{"formula": "rock-salt LaAs", "sg": "Fm-3m, #225", "case": "neutral La monovacancy (VLa), La-rich limit, 32-atom supercell", "xc": "DFT (PBE)", "formation enthalpy [eV]": 6.46}
{"formula": "Al2PAs", "sg": "R3m", "case": "neutral Al vacancy (next to 3 As and 1 P), under +1% of biaxial strain in the (0001) plane ({111} on the underlying cubic axes), 64-atom cell, from the pure elements", "xc": "PBE+D3(BJ)", "remark": "doubtful: it includes the strain energy of another functional's geometry", "formation enthalpy [eV]": 4.33}
{"formula": "rock-salt HfN", "sg": "Fm-3m, #225", "case": "neutral B interstitial (B_i), Hf-rich limit, 54-atom supercell", "xc": "DFT (PBEsol)", "remark": "doubtful", "formation enthalpy [eV]": 4.01}
{"formula": "Zn6S2Se3Te", "sg": "Pm, #6", "case": "neutral Se self-interstitial (Se_i), 24-atom supercell, elemental reference states", "xc": "PET-OMat-S (machine-learned potential)", "formation enthalpy [eV]": 2.25}